Simulation summary

LiLu₂SbO₆ in R3 / HSE06 / formation energy per atom -2.6 eV per atom
Cs₃Au₃As₂ in R3̄m / r2SCAN / atomic volume 34 Å³/atom
VFeSi in Pnma / r2SCAN / formation energy per atom -0.4 eV per atom
W₄MoRe₃ in P4̄m2 / PBE / formation energy per atom 0.0 eV per atom
Tl3AuTeO5 in P-1 / r2SCAN+rVV10 / mass per unit volume 9.86 g/cm³
B₃SeS₄ in P2₁/m / HSE06+D3 / magnetization M 0.0 Bohr magnetons per atom
KInTe2 in I4/mcm / HSEsol / magnetization M 0.0 Bohr magnetons per atom
Zr₆CoTl₂ in P6̄2m / r2SCAN / magnetization M 0.2 Bohr magnetons per atom